Computed values

Within r2SCAN+rVV10, the 193Ir Mössbauer parameters of CoIrBi6 [C2/m, no. 12] is found to have an Ir isomer shift δ (vs. Ir metal) of -0.58 mm/s.